Calculated properties

According to r²SCAN, an arsenic atom occupying a nitrogen lattice site in hexagonal Ti3ZnN [P63/mmc, hexagonal] (1-in-6 replacement) has a substitutional energy of 5.34 eV.
At the r2SCAN+SOC level, a tellurium atom occupying a selenium lattice site in rhombohedral Sc5SeS4 [R-3m, rhombohedral] (1-in-4 replacement) (remark: doubtful: it includes the strain energy of another functional's geometry) shows a substitutional energy of 1.37 eV.
At the MACE-MPA-0 (machine-learned potential) level, an arsenic atom occupying a silicon lattice site in tetragonal Y2Pd5Si2 [P4/mmm, tetragonal] (1-in-8 replacement) shows a substitutional energy of 0.27 eV.
According to LDA, Br substituting for Se in HfGeSe [P4/nmm] (1 in 16) (remark: doubtful: it includes the strain energy of another functional's geometry) has a substitutional energy of 0.74 eV.
According to mBEEF, a nickel atom occupying a selenium lattice site (3-fold site) in monoclinic Bi2Se3O10 [C2/c, monoclinic] (1-in-6 replacement) (remark: doubtful: it includes the strain energy of another functional's geometry) has a substitutional energy of 2.72 eV.
At the PET-OMat-S (machine-learned potential) level, an indium atom occupying a zinc lattice site (4-fold site) in tetragonal Ba2MgZn3Si4 [P-4m2, tetragonal] (1-in-12 replacement) shows a substitutional energy of 0.00 eV.
According to r²SCAN, a lutetium atom occupying an yttrium lattice site in orthorhombic YPtSi [Pnma, orthorhombic] (1-in-8 replacement) has a substitutional energy of 0.08 eV.
According to MACE-MPA-0+D3(BJ) (machine-learned potential), a titanium atom occupying an indium lattice site in tetragonal In4PAs2Sb [I-42m, tetragonal] (1-in-16 replacement) has a substitutional energy of 0.35 eV.